Computed values

Within PBE, ordered Sn0.5Si0.5O2 (C2, no. 5) (+2.4% (010) biaxial strain, out-of-plane dimension fixed) is found to have a directionally averaged hole effective mass (harmonic mean) of 1.839 m_e, a total energy per atom referenced to zero strain of 4.182 meV per atom and a mean biaxial stress (tension positive) of 1.830 GPa.

YSc2In2N5 (Immm, no. 71) (+2% (100) biaxial strain) was studied in PBE, where its directionally averaged hole effective mass (harmonic mean) equals 0.443 m_e.

Within WC, scandium aluminate (R-3, no. 148) is found to have a directionally averaged hole effective mass (harmonic mean) of 1.978 m_e.

Within PBEsol, Sc2In3GaN6 (Cm, no. 8) (remark: doubtful) is found to have a directionally averaged hole effective mass (harmonic mean) of 0.659 m_e.

Within PBEsol, ordered Ba0.5Sr0.5ZrO3 (Amm2, no. 38) (remark: doubtful) is found to have a directionally averaged hole effective mass (harmonic mean) of 1.310 m_e.

SbBN2 (P-3m1, no. 164) (uniaxial [0001] strain of +4.5%, laterally clamped) was studied in rev-vdW-DF2, where its directionally averaged hole effective mass (harmonic mean) equals 0.586 m_e, its total energy per atom referenced to zero strain equals 1.808 meV per atom and its axial stress under uniaxial loading (tensile positive) equals 0.954 GPa.

B1 sodium bromide (under 6 GPa pressure) was studied in RPBE, where its directionally averaged hole effective mass (harmonic mean) equals 0.946 m_e.

Within LAK, HgPbSe2 (P3m1, no. 156) is found to have a directionally averaged hole effective mass (harmonic mean) of 0.556 m_e.

Sc3AlN4 (P-43m) was studied in r2SCAN, where its directionally averaged hole effective mass (harmonic mean) equals 1.961 m_e.

Within PBEsol, YGe2NbO8 (I-4, no. 82) (uniaxial strain ε = +2% along [100]) (remark: doubtful) is found to have a directionally averaged hole effective mass (harmonic mean) of 1.356 m_e.

RbKCa2F6 (Fm-3m) (+3% uniaxial strain along [001], other dimensions held) was studied in r2SCAN+D4 (remark: doubtful), where its directionally averaged hole effective mass (harmonic mean) equals 3.791 m_e.

Within PBEsol, yttrium niobate (Cmmm, no. 65) is found to have a directionally averaged hole effective mass (harmonic mean) of 2.249 m_e.